Within harmonic transition-state theory on RPBE//rev-vdW-DF2, the reaction Ir(C2H4)2(acac)* → Ir(C2H4)2* + acac* on Ir(211) precovered with 1.6 acac per nm² (1.82 nm² cell, acac: acetylacetonate) (remark: the layer has a lower arrangement that the search missed; the layer rearranges into a higher form than its reference, and a lower one may exist; the search may have missed a lower arrangement of the layer; DFT didn't follow the whole path; may be too fast, as any rise to the separated fragments isn't counted) is found to have a log10 of the unblocked reaction probability per gas-surface encounter at 300 °C (no blocking by the layer) of -16.9.
Within r2SCAN, a chromium-for-tin substitution (Cr$_\text{Sn}$) in rutile tin dioxide (space group P4$_{2}$/mnm) (energetically preferred configuration in each charge state) (remark: the supercell may bias an open shell's anisotropy; not checked against measurements) is found to have a lowest principal value of the force dipole tensor at defect charge q = 0 (positive when it dilates the crystal) of -11.9 eV, an intermediate eigenvalue of the elastic dipole tensor in charge state 0 (positive for lattice expansion) of -10.7 eV and a largest principal value of the elastic dipole tensor in charge state 0 (positive for lattice expansion) of -8.9 eV.
atomic iodine adlayer on the θ-CuAl$_{2}$(101) surface with Al/Cu termination (A = 1.41 nm²) was studied in optB88-vdW//rev-vdW-DF2 (remark: not checked against measurements; the surface itself rearranges), where its mean energy of formation per adsorbate from I2(g) at 5.7 per nm² equals -1.64 eV and its mean energy of formation per adsorbate from I2(g) at 7.1 per nm² equals -1.45 eV.
B on Be's site in wurtzite BeO (space group P63mc) (net spin 0 μB at charge -3 and 1 μB at charge -4, in a metastable form at charge -3) was studied in r2SCAN (remark: the same atoms are lower as another defect; an unsure charge correction), where its generalised configuration coordinate offset ΔQ between the -3 and -4 charge states equals 2.04 amu^½ Å and its max. atomic displacement, -3/-4 equals 0.48 Å.
the aqueous reaction H2O + Sc(OH)2(NHScCl2(H2O))(H2O) → Sc(OH)2(NH2)(H2O) + ScCl2(OH)(H2O) (undissociated molecules at 1 mol/L in pure water, no explicit solvent) was studied in r2SCAN-D4/SMD//B3LYP-D4 (remark: checked against only a few measurements), where its Gibbs free energy change for the reaction at 25 °C equals -46.1 kJ/mol.
Within HSE06-D3(BJ)//r2SCAN+rVV10, a neutral N atom on Si's site in clean Si(001)-2×1, strained by +3.0% in its plane (2.51 nm² cell) (remark: r2SCAN+rVV10 missed its lab check; a bare dimer is flat rather than buckled in some state; includes a rearrangement of the surface; its electronic state is in doubt; on this stretched face a flat dimer may be lower; the dopant has lost some of that site's bonds) is found to have an energy of the atom in the second layer relative to the ninth layer of -1.24 eV.
amorphous GeSe with one added Co atom (-1 charge state, Fermi level at the middle of the gap, averaged over supercells using the most stable site in each) was studied in HSE06 on r2SCAN geometries (remark: not checked against measurements; a learned potential made the glass), where its solution energy with a gas-phase Co atom as reference equals -3.45 eV.
Within PBEsol, HfO$_{2}$ (polar orthorhombic Pca2₁) doped with Mg on 6.25% of the cation sublattice and charge-balanced by vacancies on 3.12% of O sites (biaxially strained (-2%) (001) film, single Hf$_{30}$Mg$_{2}$O$_{62}$ SQS, coherent polarization reversal through the tetragonal structure) (remark: the same calculation in r2SCAN+rVV10 missed its lab check; the tetragonal structure is distorted; real films switch at far lower fields) is found to have a theoretical intrinsic coercivity from the steepest slope of the polarization-reversal path, forward of 14.5 MV/cm and an intrinsic coercive field from max. dE/dP along the path, backward switching of 12.1 MV/cm.